We ran rev-vdW-DF2 on Ca2Tl2N in P-3m1, trigonal and found that its formation energy per atom is -0.7 eV per atom.
We ran r2SCAN+rVV10 on Ba3TaP3O in Pnma, orthorhombic and found that its formation energy per atom is -1.7 eV per atom.
When Tc2N in P63/mmc, hexagonal is calculated with PBEsol, the formation energy per atom is -0.3 eV per atom.
When CsLiBrCl in Cmcm is calculated with r2SCAN+rVV10, the formation energy per atom is -2.1 eV per atom.
When NbMo2O6 in P42/mnm is calculated with r2SCAN, the formation energy per atom is -2.3 eV per atom.
When Tl2SnAs2S6 in P-3 is calculated with r2SCAN+rVV10, the formation energy per atom is -0.4 eV per atom.
When ErNi6Si4 in P-6m2, hexagonal is calculated with r2SCAN, the formation energy per atom is -0.7 eV per atom.
When V3Si2O8 in Cmce is calculated with r2SCAN, the formation energy per atom is -2.8 eV per atom.